Formula, Symmetry, Functional, Remark, Energy of mixing from CdZn2S3 and CdMg2S3 in the Cc structure [meV/atom]
Zn3MgCd2S6, "P1, No. 1", HSE06, doubtful: it includes the strain energy of another functional's geometry, 3.245